CHC(O)CHCC(C)CC* + O* → CCC(C)CCHC(C)O* + OH* on Ru(101̄1) / harmonic transition-state theory on rev-vdW-DF2 (remark: this method missed its lab check on barriers) / log10 of the forward rate constant in s⁻¹ at 200 °C, per site at unit coverages -3.7 / log10 of the forward rate constant in s⁻¹ at 300 °C, per site at unit coverages -0.7 / log10 of the forward rate constant in s⁻¹ at 400 °C, per site at unit coverages 1.4 / log10 of the reverse reaction rate per site in s⁻¹ at unit coverages and 300 °C 1.3
reaction of adsorbed Mo(NH₃)F₆ to form adsorbed Mo(NH₂)(HF)F₅ at the molybdenum/nitrogen-terminated (001) face of beta-phase Mo₂N / harmonic transition-state theory on r²SCAN+rVV10//rev-vdW-DF2 (remark: the same calculation in rev-vdW-DF2 missed its lab check on barriers; may include the slab's own magnetism; the program warned about an electronic state; only an estimate, as no saddle converged) / log10(kf/s⁻¹) at 200 °C -4.1 / log10(kf/s⁻¹) at 300 °C -1.0 / log10(kf/s⁻¹) at 400 °C 1.2 / 300 °C reverse rate constant, log10(k/s⁻¹) 6.9
dissociation of adsorbed N₂H₄ into 2 adsorbed NH₂ on Rh(111) at an acac precoverage of 1.9 nm⁻², 1.57 nm² cell, acac: acetylacetonate / harmonic transition-state theory on rev-vdW-DF2 (remark: this method missed its lab check on clean surfaces' barriers) / log10(kf/s⁻¹) at 200 °C 6.9 / log10(kf/s⁻¹) at 300 °C 8.1 / log10(kf/s⁻¹) at 400 °C 9.0 / log10 of the reverse reaction rate per site in s⁻¹ at unit coverages and 300 °C -0.2
elementary step SiHCl* + * → SiH* + Cl* on Mo(321) / harmonic transition-state theory on optB88-vdW//rev-vdW-DF2 (remark: the same calculation in rev-vdW-DF2 missed its lab check on barriers) / log10(kf/s⁻¹) at 200 °C 11.2 / log10(kf/s⁻¹) at 300 °C 11.4 / log10(kf/s⁻¹) at 400 °C 11.5 / log10 of the reverse reaction rate per site in s⁻¹ at unit coverages and 300 °C 1.0
reaction Ni(iPr-dad)* → Ni* + iPr-dad* on Ni/Si-terminated NiSi(111), iPr-dad: 1,4-diisopropyl-1,4-diazabutadiene / harmonic transition-state theory on rev-vdW-DF2 (remark: this method missed its lab check on barriers; the barrier may be too low, as DFT didn't follow the whole path; the barrier may be far too high, as the path may not begin at the reactant's lowest pose) / log10(kf/s⁻¹) at 200 °C 2.0 / log10(kf/s⁻¹) at 300 °C 3.9 / log10(kf/s⁻¹) at 400 °C 5.3
scission of surface-bound CCCCC into surface-bound CCCC and a carbon adatom on the Si termination of Mo₃Si(110) / harmonic transition-state theory on optB88-vdW//rev-vdW-DF2 (remark: the same calculation in rev-vdW-DF2 missed its lab check on barriers; the barrier may be far too high, as the path may not begin at the reactant's lowest pose) / log10(kf/s⁻¹) at 200 °C -1.8 / log10(kf/s⁻¹) at 300 °C 0.8 / log10(kf/s⁻¹) at 400 °C 2.6 / log10 of the reverse reaction rate per site in s⁻¹ at unit coverages and 300 °C 9.1
the reaction Ti(N(CH3)2)2* + H* → Ti(N(CH3)2)* + HN(CH3)2* on Si-terminated TiSi(210) (axes b < c < a) / harmonic transition-state theory on r²SCAN+rVV10//rev-vdW-DF2 (remark: the same calculation in rev-vdW-DF2 missed its lab check on barriers; a lower minimum lies just before the saddle; only an estimate, as no saddle converged) / log10 of the forward rate constant in s⁻¹ at 200 °C, per site at unit coverages -1.4 / log10 of the forward rate constant in s⁻¹ at 300 °C, per site at unit coverages 1.1 / log10 of the forward rate constant in s⁻¹ at 400 °C, per site at unit coverages 2.9
reaction Ta(CH3NCH2)* → Ta* + CH3NCH2* on N-terminated ε-TaN(10-11) / harmonic transition-state theory on RPBE//rev-vdW-DF2 / log10(kf/s⁻¹) at 200 °C -4.2 / log10(kf/s⁻¹) at 300 °C -1.2 / log10(kf/s⁻¹) at 400 °C 0.9 / log10 of the reverse reaction rate per site in s⁻¹ at unit coverages and 300 °C 5.6
elementary step HCO* + * → CH* + O* on Ir(111) / harmonic transition-state theory on r²SCAN+rVV10//rev-vdW-DF2 (remark: the same calculation in rev-vdW-DF2 missed its lab check on barriers) / log10(kf/s⁻¹) at 200 °C -2.5 / log10(kf/s⁻¹) at 300 °C 0.1 / log10(kf/s⁻¹) at 400 °C 2.0 / log10 of the reverse reaction rate per site in s⁻¹ at unit coverages and 300 °C -2.9
CH₂* → CH* + H* on Al/Sc-terminated Al₃Sc(111) / harmonic transition-state theory on rev-vdW-DF2 (remark: this method missed its lab check on barriers) / log10(kf/s⁻¹) at 200 °C 1.1 / log10(kf/s⁻¹) at 300 °C 3.2 / log10(kf/s⁻¹) at 400 °C 4.7 / log10 of the reverse reaction rate per site in s⁻¹ at unit coverages and 300 °C 6.1
H loss from CH₃NH* to give CH₂NH* and H* on the Si-terminated (101̄1) facet of hexagonal-phase MoSi₂ / harmonic transition-state theory on RPBE//rev-vdW-DF2 / log10(kf/s⁻¹) at 200 °C -2.4 / log10(kf/s⁻¹) at 300 °C 0.2 / log10(kf/s⁻¹) at 400 °C 2.1 / log10 of the reverse reaction rate per site in s⁻¹ at unit coverages and 300 °C 2.4
reaction C2H2* → 2 CH* on Si-terminated C54-TiSi2(111) / harmonic transition-state theory on optB88-vdW//rev-vdW-DF2 (remark: the same calculation in rev-vdW-DF2 missed its lab check on barriers) / log10(kf/s⁻¹) at 200 °C 0.4 / log10(kf/s⁻¹) at 300 °C 2.6 / log10(kf/s⁻¹) at 400 °C 4.2 / log10 of the reverse reaction rate per site in s⁻¹ at unit coverages and 300 °C 3.8 / log10 of the reactive uptake coefficient per gas-surface collision at T = 300 °C 0.0